r2SCAN+rVV10 predicts that SiMe3(NEt2) adsorbed on Si(100)-(2×1), with one H on each dimer atom (molecular adsorption, coverage 0.85 nm⁻²) has a nearest nonbonded approach of adsorbate N to surface H of 2.52 Å.
r2SCAN+rVV10 gives the reaction C2F3O2* + H2 → CF3COOH + H* at a full inhibitor layer of CF3COOH (bound by CF3COOH + NH2* → C2O2F3* + NH3; 3.4 per nm²) on amorphous Si3N4 film surface with NH2 and NH site densities of 4.3 and 4.3 nm⁻², respectively (supercell area of 1.16 nm²) (remark: one patch of a glass that a learned potential made; the slab has a lower form) a dTS(H–O) of the bond formed in the reaction of 1.29 Å, a dTS(H–Si) of the bond formed in the reaction of 1.70 Å, a H-H distance at the transition state, for a bond that the reaction breaks of 0.94 Å, a dTS(O–Si) of the bond cleaved in the reaction of 1.86 Å, a minimum possible magnitude of the transition state's imaginary frequency of 786 1/cm and a zero-point vibrational energy (ZPVE) correction to the transition-state energy vs separated reactants of 0.13 eV.
r2SCAN meta-GGA predicts that Si substituting for Al at the Σ3 (112)[1-10] symmetric tilt grain boundary in L1_2 Al3Sc (one Al atom replaced by solute per 1.64 nm² of GB, 1.8 Å from the boundary plane) (remark: not checked against measurements) has a solute segregation energy, referenced to a substitutional site in bulk Al3Sc (negative values favour segregation) of -0.23 eV.
a collision-limit estimate on ωB97M-V//PBE0-D3(BJ) gives the gas-phase reaction SbH2(OMe) → SbH2 + OMe (remark: not checked against measurements) a common logarithm of an upper bound on the high-pressure-limit rate constant in s⁻¹ at 200 °C of -10.7, a common logarithm of an upper bound on the high-pressure-limit rate constant in s⁻¹ at 300 °C of -5.7 and a common logarithm of an upper bound on the high-pressure-limit rate constant in s⁻¹ at 400 °C of -2.2.
r2SCAN meta-GGA gives a Bi substitutional on In (Bi(In)) in cubic indium oxide (charge +2, on the In site with 6 O at 2.18 Å, atom: In with 6 O at 2.10 to 2.30 Å, 3.4 Å from the defect) an In Bader charge q (ground state) of 1.93 e and a defect-induced change in the Bader charge on indium of 0.00 e.
r2SCAN+rVV10 predicts that a full inhibitor layer of butylamine (bound by BuNH2 + OH* → C4H10N* + H2O) on a-HfO2 (6.7 OH/nm²) (supercell area 1.19 nm², surface density 4.2 molecules per nm²) (remark: one patch of a glass that a learned potential made; the full layer is unfavourable at 200 °C and 100 Pa) has a largest opening diameter after removal of the most weakly bound molecule of 3.1 Å, a covered area fraction (van der Waals spheres) of 0.94, a maximum pinhole diameter of 1.4 Å and a ⟨z_top⟩ of the adsorbed molecules relative to the surface of 4.2 Å.
r2SCAN+rVV10 predicts that the etch step *WO2 + *F → WO2F(g) (the W is an adatom, and takes F from the terrace) on W(110) bearing 0.9 terrace F per nm² (cell area 1.13 nm²) has a TS Bader partial charge on the reacting F atom of -0.73 e.
r2SCAN+rVV10//rev-vdW-DF2 predicts that the reaction RhCl(PF3)2* + H* → Rh(PF3)2* + HCl* on Rh(211) (remark: the same calculation in rev-vdW-DF2 missed its lab check; a bond is so stretched that an adsorbate may be little more than its pieces; freeing the products takes more than this barrier; the barrier may be far too high, as the path may not begin at the reactant's lowest pose; probably too high; only an estimate, as no saddle converged; the slab's lower magnetic state isn't used; a reactant or product has no intact minimum) has an ETS − EIS, with the reactants adsorbed separately as the initial state of 1.42 eV.
r2SCAN+rVV10//rev-vdW-DF2 gives the reaction Al(CH3CH(CH2)CH3)3* + Ti(N(CH3)2)2Cl2* → Al(CH3CH(CH2)CH3)3Cl* + Ti(N(CH3)2)2Cl* on Al-terminated Al3Ti(110) (remark: this method puts whole depositions too far uphill) a reaction energy for separately adsorbed reactants and products of 0.11 eV.
r2SCAN meta-GGA predicts that a vacancy of O in α-Al2O3 in R-3c (net spin 0 μB at charge +2 and 1 μB at charge +1) (remark: this method missed its lab check) has a (2+/+) charge transition level above the VBM of 2.62 eV and a (2+/+) charge transition level below the CBM of 4.53 eV.
r2SCAN+rVV10 predicts that a free-standing (010) film of 6 cation layers cut from antipolar orthorhombic (Pbca) ZrO2 (indexed on a 10.1 × 5.3 × 5.1 Å cell, with 5 H2O taken up on each face per 51 Å² cell) (remark: not checked against measurements) has a (d_1,2 − d_bulk)/d_bulk for cation planes numbered from the surface (mean over both sides of the slab) of 0.6 %, a (d_2,3 − d_bulk)/d_bulk for cation planes numbered from the surface (mean over both sides of the slab) of 0.0 % and a (d_3,4 − d_bulk)/d_bulk for cation planes numbered from the surface (mean over both sides of the slab) of 0.0 %.
r2SCAN+rVV10//rev-vdW-DF2 gives the reaction Co(acac)3(g) + Si2H6(g) → CoSi2(s) + 2 CH3CCH(g) + 3 CH2CO(g) + 3 CO(g) + 13/2 H2(g) (acac: acetylacetonate) (remark: this method missed its lab check, putting depositions too far uphill) an electronic energy of reaction of 13.26 eV, a Gibbs reaction energy at 200 °C, all gases at 1 bar each of 2.88 eV, a Gibbs reaction energy at 300 °C, all gases at 1 bar each of 1.05 eV and a Gibbs reaction energy at 400 °C, all gases at 1 bar each of -0.79 eV.
CCSD(T)//PBE0-D3(BJ) gives the gas-phase reaction [In(SiH3)3]2 → 2 In(SiH3)3 (remark: not checked against measurements) a reaction enthalpy for dissociation at 298 K of 71.0 kJ mol⁻¹.
r2SCAN+rVV10 gives the reaction C2H4(g) → C2H4* (addition to dangling bonds; one C atom bonds to each site) at neighbouring atoms of two dimers in one row (bare Ge and bare Ge) on clean Si(001)-2x1 (surface supercell of 2.36 nm²) a TS bond distance C-Ge, shorter of the two bonds formed in the reaction of 2.27 Å, a TS bond distance C-Ge, longer of the two bonds formed in the reaction of 3.00 Å and a lower-bound estimate of the transition structure's imaginary frequency of 102 1/cm.
optB86b-vdW predicts that an antiparallel bilayer of SnSe2 sliding from AbC AcB to AbC BaC stacking (under a vertical pressure of 8 GPa, sites lettered from the bottom, anions in capitals) (remark: the same calculation in r2SCAN+rVV10 missed its lab check; sensitive to the choice of valence shells) has a width of a shear domain wall in the Frenkel–Kontorova model of 1.52 nm.
r2SCAN+rVV10//rev-vdW-DF2 predicts that the surface reaction NH3_ads → NH2_ads + H_ads on Mo(110) with 12.5 × 10¹⁴ cm⁻² of preadsorbed CO (A = 1.12 nm²) (remark: the same calculation in rev-vdW-DF2 missed its lab check on clean surfaces' barriers) has a transition-state energy relative to the adsorbed reactant of 1.15 eV and a coverage-induced shift of the transition-state energy from its clean-surface value, both relative to the gas phase of 0.19 eV.